Calculated properties

monoclinic ZrO2, Ru incorporated on the Zr sublattice (Ru_Zr), in the growth that favours it most, with chemical potentials relative to the elements of 0 eV for Ru and -7.65 eV for Zr; r2SCAN with HSE06 band edges (remark: not converged with the cell's size; not checked against measurements); formation energy in the +3 charge state with the Fermi level at the valence band maximum: -1.91 eV